Computed values

According to DD-RSH-CAM, Ag replacing Mg in ordered Mg$_{0.25}$Zn$_{0.75}$Se (space group P$\bar{4}$3m, cubic) (ordered alloy) (remark: this method missed its lab check on levels) has an emission bandwidth at 300 K for electron capture by a center of charge 0 of 0.28 eV.
According to HSE06-D3(BJ)//r2SCAN+rVV10 with a ωB97M-V cluster correction, the reaction O-H* + Ti(OtBu)4 → O-Ti(OtBu)3* + tBuOH (first ligand exchange) on α-cristobalite SiO$_2$(101) with a single-silanol density of 4.9 nm⁻² (A$_{cell}$ = 1.63 nm²) (remark: not checked against measurements) has an energy change on reactant adsorption (adsorbed minus separated) of -1.34 eV, an overall reaction energy ΔE (isolated reactants → isolated products) of -1.18 eV, a reaction energy from isolated reactants to adsorbed products (before desorption) of -1.06 eV and a desorption energy of the gas-phase product of -0.12 eV.
According to r2SCAN+rVV10//rev-vdW-DF2, the reaction Ru(cod)(CO)3* → Ru(cyclo[CCH2CH2CHCHCH2CH2CH])(CO)3* + H* on Ru(0001) precovered with 1.3 cod per nm² (1.59 nm² cell, cod: 1,5-cyclooctadiene) (remark: the same calculation in rev-vdW-DF2 missed its lab check on clean surfaces' barriers; an adsorbed state may be short-lived; only an estimate, as no saddle converged) has a forward activation barrier from the adsorbed reactant of 0.61 eV.
According to r2SCAN, Sc replacing Zn in ZnSe has a Bader charge on Sc for defect charge state q = +1 of 1.79 e.
At the r2SCAN+rVV10 + harmonic transition-state theory on rescaled rev-vdW-DF2 geometries and vibrations level, diffusion of subsurface O toward the Sc-terminated ScSi(010) surface (c < a < b, 10.3 O nm⁻² adsorbed layer with 6 atoms per cell, most weakly bound atom from its lowest-energy site at depth 2.15 to 4.3 Å to its lowest-energy site at depth 0 to 2.15 Å, other atoms of the layer left on the surface) (remark: not checked against measurements; a whole plane shifted sideways, so it may depend on the slab's size; the saddle leads to a state with a displaced host atom) shows a lg(k/s⁻¹) at 200 °C of 2.8, a lg(k/s⁻¹) at 300 °C of 4.5 and a lg(k/s⁻¹) at 400 °C of 5.8.
At the r2SCAN ΔSCF level, an O atom (bonded to 2 Zr at 2.02 to 2.15 Å and 1 Hf at 2.29 Å; 2.1 Å from the defect's centre; 4.0 Å into the orthorhombic Hf0.5Zr0.5O2 from the electrode's outer plane that the polarization points towards) at an O vacancy (2.0 Å into the orthorhombic Hf0.5Zr0.5O2 from the electrode's outer plane that the polarization points towards) in a stack of orthorhombic Hf$_{0.5}$Zr$_{0.5}$O$_2$ sandwiched between W(001) electrodes (remark: atoms' shifts narrowly missed their lab check; one small model of the interface; the shift's zero is unsure by a few tenths of an eV) shows an oxygen 1s binding-energy shift relative to the mean line of defect-free orthorhombic Hf$_{0.5}$Zr$_{0.5}$O$_2$ atoms 3 to 5.5 Å from the metal of -0.44 eV.
According to r2SCAN+rVV10, the band of the antisymmetric stretch of H bonded to B and Ge (mixed with the symmetric stretch of H bonded to B and Ge; one mode per cell) at the reacting site after the step B2H6(g) → BH3* + BH3(g) (at the two atoms of one dimer (bare Ge and bare Ge)) on otherwise H-covered Ge(001)-2×1 (2.6 nm² cell) (remark: the product may have lower forms) has a contribution of the assigned motion to the band of 69 %.
At the r2SCAN level, an O atom (bonded to 3 In and 1 Ga; 2.86 Å from the defect) at an O vacancy holding one H (charge -1; as H on metal; the missing O was bonded to 2 In and 1 Ga; nearest metals Ga at 1.7 Å, In at 1.8 Å, In at 2.2 Å, Ga at 3.1 Å and Ga at 3.4 Å) in amorphous phase of In-Ga-Zn-O with 3:2:1 cation stoichiometry (remark: such values missed their lab check; a learned potential made the glass; it may ionize in a larger cell; metals trap two of the electrons, and in HSE06 such forms are almost never as stable as charge +1) shows a ¹⁷O quadrupolar coupling constant C_Q of -0.99 MHz and a quadrupolar asymmetry parameter η$_Q$ of 0.34.
According to PW6B95-D3(BJ)//ωB97X-D3(BJ), the formation of Si(N(CH$_3$)$_2$)(OCH$_3$)$_3$ and SiH$_3$OCH$_3$ from Si(OCH$_3$)$_4$ and SiH$_3$N(CH$_3$)$_2$ by gas-phase ligand exchange (remark: not checked against measurements) has a ΔH$_{TS}$ (298 K, singlet, step 1 of 2, vs. separated reactants) of 32.7 kJ mol⁻¹.
At the PBEsol ΔSCF on r2SCAN+rVV10 geometries level, a C atom (in C12H10Co2O6; bonded to 3 C and Co) of reacted dicobalt hexacarbonyl tert-butylacetylene (rearranged) on bare m-HfO$_2$($\bar{1}$11) surface (0.76 nm⁻² coverage) (remark: its lab check passed, but had no case like this; other products may be lower; less sure, as electrons probably drifted into a level that the hole pulls down) shows a C 1s BE (vs. E$_{vac}$ of the adsorbate-free surface, one-point calibration to experiment) of 290.54 eV.
According to LAK on r2SCAN geometries, an H that isn't a hydroxyl's at an O vacancy holding one H (charge 0; with one electron trapped on metals) in amorphous phase of In-Ga-Zn-O with 1:4:1 cation stoichiometry (remark: not checked against measurements; a learned potential made the glass; such forms are almost never the stable ones; most sites may ionize in a larger cell; some sites aren't minima in HSE06; some sites have a separate and much higher structure than the next lower charge's) has a ¹H A$_{iso}$, averaged over the 3 sites where it is bonded to 1 In and 1 Ga of 50 MHz.
According to harmonic transition-state theory on r2SCAN+rVV10//rev-vdW-DF2, the reaction Sc(Me-amd)3* → Sc(CH3NC(CH3)NCH2)(Me-amd)2* + H* on Al/Sc-terminated Al3Sc(111) precovered with 6.9 H per nm² (2.03 nm² cell, Me-amd: N,N'-dimethylacetamidinate) (remark: the same calculation in rev-vdW-DF2 missed its lab check on clean surfaces' barriers; the layer rearranges into a higher form than its reference, and a lower one may exist; the search may have missed a lower arrangement of the layer; may be too fast, as any rise to the separated fragments isn't counted) has a log10(k$_f$/s⁻¹) at 200 °C of 1.5, a log10(k$_f$/s⁻¹) at 300 °C of 3.6, a log10(k$_f$/s⁻¹) at 400 °C of 5.0 and a log10 γ (reaction probability per gas-phase collision with the surface, no blocking by the layer, 300 °C) of -2.8.
According to PBEsol, H in fcc Au at the Σ = 11 symmetric tilt boundary, GB plane (113), rotation axis [1$\bar{1}$0] (1 solute atom per 0.71 nm²) (remark: only its sign in r2SCAN was checked against measurements) has a Rice-Wang ΔW$_{sep}$ per solute, most favorable free-surface site on either side of the fracture (< 0 embrittling) of -0.72 eV.
At the rev-vdW-DF2 level, the reaction Ti(CH3CH(CH3)O)4(g) + NH3(g) → TiN(s) + 3 CH3C(CH3)O(g) + CH3CH2CH3(g) + 3/2 H2(g) + H2O(g) (remark: this method missed its lab check, putting depositions too far uphill) shows a ΔE$_{rxn}$ (electronic) of 2.72 eV, a reaction free energy ΔG(T = 200 °C, p$_i$ = 1 bar for each gas) of -1.17 eV, a reaction free energy ΔG(T = 300 °C, p$_i$ = 1 bar for each gas) of -1.86 eV and a reaction free energy ΔG(T = 400 °C, p$_i$ = 1 bar for each gas) of -2.53 eV.
At the PBE0-D3(BJ)/SMD//B3LYP-D4 level, the aqueous cleavage of the Si-N bond of Si(OSiH3)3-NHSiH3 (a cluster model of silicon oxynitride) by HO2⁻ (keeping its O-O bond) (1 M etchant, 3 more waters treated explicitly, associative channel) (remark: this method missed its lab check) shows a first transition-state free energy referenced to the reactants at infinite separation (silicon–oxygen bond formation, 25 °C) of 34.6 kJ mol⁻¹, a free energy of intermediate 1 (adduct) at 25 °C with respect to the separated reactants of 10.0 kJ mol⁻¹, a ΔG(IM2) relative to isolated reactants (adduct, T = 25 °C) of 30.7 kJ mol⁻¹ and a Gibbs free energy of the product complex relative to the separated reactants at 25 °C of -5.3 kJ mol⁻¹.
At the PBE0-D3(BJ)//ωB97X-D3(BJ) level, the pre-reactive complex for the oxidative addition reaction W(CO)$_5$ + PH$_3$ → WH(PH$_2$)(CO)$_5$ in the gas phase (spin multiplicity 1) (remark: not checked against measurements) shows an enthalpy at 298 K with respect to the infinitely separated reactants of -164.5 kJ mol⁻¹.
According to G0W0@ωB97X-D3(BJ)//ωB97X-D3(BJ), gaseous ZrCl3(OAc) (name: (acetato)trichlorozirconium) (remark: not checked against measurements) has an ionisation energy of occupied level 13, counted from the highest, degenerate levels grouped of 17.4 eV, an ionisation energy of occupied level 14, counted from the highest, degenerate levels grouped of 17.7 eV, an ionisation energy of occupied level 15, counted from the highest, degenerate levels grouped of 19.5 eV, an ionisation energy of occupied level 16, counted from the highest, degenerate levels grouped of 24.3 eV, an ionisation energy of occupied level 17, counted from the highest, degenerate levels grouped of 24.5 eV and an ionisation energy of occupied level 18, counted from the highest, degenerate levels grouped of 25.2 eV.
At the HSE06 ΔSCF on r2SCAN geometries level, a complex of P replacing C and Ga replacing Si in 4H-SiC (space group P6$_3$mc, hexagonal) (4H polytype, charge 0, on the C site with 4 Si at 1.89 Å and the Si site with 4 C at 1.89 to 1.90 Å, atom: Ga with 3 C at 1.96 to 1.97 Å and 1 P at 2.20 Å, part of the defect) (remark: such values missed their lab check, which had only other elements) shows a Ga 2p XPS chemical shift vs. Ga on the Si site (q = -1) of 0.59 eV.
According to r2SCAN+rVV10, a free-standing rutile (P42/mnm) TiO$_2$(110) slab with 6 cation layers (2×1 cell, bare, 1 Mg on Ti sites and 1 O vacancy per 38 Å² cell, dopants in the middle layers) (remark: not checked against measurements) has an average ECN of Mg of 4.9, an average bond length around magnesium of 1.971 angstrom, an average Bader charge of Mg of 1.68 e, a distance from the O vacancy to the nearest Mg atom of 2.02 angstrom and a mean per-bond change in bond vector at large distances from the dopants of 0.02 angstrom.
According to LAK on r2SCAN geometries, InAlP2 (P-4m2) with Sn on 12.5% of the Al sites (1.4×10²¹ cm⁻³) (ordered alloy, periodic array of neutral dopants, at the undoped r2SCAN lattice, no spin-orbit coupling) (remark: not checked against measurements; other states lie between the host-like edges) has a theoretical E$_g$ between filled and empty bands (doped supercell, sampled k-points) of 0.117 eV.
At the HISS level, defect complex of an oxygen vacancy and an added fluorine atom near the a-La$_2$O$_3$/a-SiO$_2$ heterointerface (z = 2.4 Å into amorphous La$_2$O$_3$, with z = 0 at interface 1) (remark: one site in one model; not checked against measurements) shows a binding energy E$_b$ referenced to an isolated F atom, positive for a bound state, with the defect charge unchanged at +1 of 7.04 eV and a binding energy E$_b$ referenced to an isolated F atom, positive for a bound state, with the defect charge unchanged at 0 of 6.78 eV.
At the r2SCAN+rVV10 on r2SCAN geometries level, the recoil ejection of AlF from the surface of AlN(0001), with NH2 on three in four of the top Al atoms and NH3 on the rest, then modified (NH2 replaced by F: 1.0 per nm²) (AlF with 3 Al-N bonds to the surface given a translational kick straight out along the normal, its Al starting 2.52 Å under the highest atom, in a 1.00 nm² cell at 0 K) (remark: not checked against measurements) shows an unrelaxed removal energy of neutral AlF (all atoms fixed) of 10.22 eV.
According to harmonic transition-state theory on r2SCAN+rVV10//rev-vdW-DF2, SiFI3(ads) → SiI3(ads) + F(ads) on hexagonal MoSi2(10-11) (Si termination) (remark: the same calculation in rev-vdW-DF2 missed its lab check on barriers; the surface itself rearranges; an adsorbate has partly split) has a log10 k$_b$ (s⁻¹ per site, unit coverages) at 300 °C of -6.3.
At the r2SCAN+rVV10 level, the reaction NH2(g) + H* → NH3(g) (abstraction by a radical) at a surface N atom on GaN(000$\bar{1}$) surface with hydrogen adatoms (3/4 ML H, 1.05 nm² supercell) shows a net charge of the reacting H atom from Bader analysis of the transition state of 0.42 e.
According to ωB97X-D3(BJ), the transition state of the gas-phase protolysis SiF2(CH3)(N(CH3)2) + HF → SiF3N(CH3)2 + CH4 (singlet path) has a distance between the H and C atoms of the bond being made of 1.34 angstrom and a forming-bond H-C Mayer BO of 0.44.
At the RPBE level, a single adatom of Cu on Ta(110) with one quarter of its top-layer sites taken by Mn (remark: the same calculation in r2SCAN+rVV10 missed its lab check on metal adatoms; the clean slab's structure differs between functionals; the added element's arrangement is assumed) shows an adatom adsorption energy, E$_{ads}$ = E(slab+atom) − E(slab) − E(atom) of -3.271 eV.
According to HSE06 ΔSCF, a Si atom (bonded to 1 O at 1.68 Å and 3 Si at 2.32 to 2.36 Å; bonded to the added O; 1.0 Å into the Si from the interface) at a Si dangling bond (backed by three Si, a centre of the Pb family) with added OH (charge 0; 0.7 Å into the Si from the interface) in a stack of Si4O5N2 on Si(001) (remark: atoms' shifts narrowly missed their lab check; one small model of the interface; the frozen core made Si's shifts 12% too large in test molecules) has a ΔBE(Si 2p) vs. the interior mean of defect-free Si of 0.60 eV.
At the r2SCAN with semicore states level, an O atom (bonded to 2 Ga and 1 Zn at 1.84 to 1.93 Å) in amorphous phase of In-Ga-Zn-O with 1:2:1 cation stoichiometry (pristine structure from quench run 5) (remark: such values missed their lab check; a learned potential made the glass) shows a ¹⁷O quadrupolar coupling constant C_Q of 6.21 MHz.
At the RPBE//rev-vdW-DF2 level, Pt(CH3)3Cp adsorbed on Si-terminated PtSi(011) (axes b < a < c) precovered with 17.7 Pt per nm² (slab cell with a surface area of 1.58 nm²) (remark: the same calculation in rev-vdW-DF2 missed its lab check on clean surfaces; it binds differently on the clean surface) shows a ΔE$_{ads}$ relative to the clean surface (positive = weaker adsorption) of -0.20 eV.
At the PBEsol on HSE06 geometries level, a complex of Si replacing Ga and Mg replacing Ga in monoclinic Ga$_2$O$_3$ (charge +1, spin 1/2, on the Ga site with 4 O at a mean 1.84 Å and the Ga site with 6 O at a mean 2.00 Å, about C1 symmetry, nucleus: Si with 4 O at 1.64 to 1.66 Å, part of the defect, 4.48 Å from the atom with the most spin) shows a site spin magnetisation (Voronoi-cell integration) of 0.000 electrons.
According to transition-state theory on PBEsol with r2SCAN+rVV10's prefactor, a single Co adatom on monolayer h-BN under 1.5% of biaxial tension (remark: the same calculation in r2SCAN+rVV10 missed its lab check on barriers; a closer site of lower spin may have been missed) has a rate constant k$_{hop}$(25 °C) per path, easiest direction of 6.2e+07 s⁻¹, a rate constant k$_{hop}$(100 °C) per path, easiest direction of 5.6e+08 s⁻¹, a rate constant k$_{hop}$(250 °C) per path, easiest direction of 6.9e+09 s⁻¹ and a rate constant k$_{hop}$(400 °C) per path, easiest direction of 2.7e+10 s⁻¹.
According to HSE06 on r2SCAN geometries, α-phase Ga$_2$O$_3$ (space group R-3c) with 6.25% of the Ga atoms replaced by Hf (2.6×10²¹ cm⁻³) (neutral dopants in a periodic supercell, undoped r2SCAN lattice parameters, without SOC) (remark: this method missed its lab check) has a rigid-band optical mass m*$_{opt}$ along c of the undoped crystal at matched electron density of 0.538 m_0 and a free-carrier optical mass for light polarized perpendicular to c (rigid-band host, equal electron concentration) of 0.501 m_0.